Al4P3As (space group Amm2) | GFN1-xTB (tight binding) | isotropic shear modulus μ (Hill approximation) 35.66 GPa | E_Hill 91.41 GPa | highest zone-center phonon frequency of the computed cell 384.9 cm⁻¹ | Hill-averaged Poisson ratio 0.282 | hardness (Vickers, empirical estimate) 5.384 GPa | speed of sound (longitudinal, polycrystalline) 6.627 km/s
Ba2Cu2PSb (space group P-6m2), Ge substituting for Sb, 1 in 4 | PBEsol | length of lattice vector a 4.319 Å | c-axis lattice parameter 9.382 Å | doped-site bond distance d_avg, averaged over the 3 nearest neighbours 2.369 Å | atomic volume change ΔΩ/Ω_0 -1.351 %